## MgAlIn2 (I-4m2), -3% (001) biaxial strain
LAK results
cell volume per atom: 22.3 Å³ per atom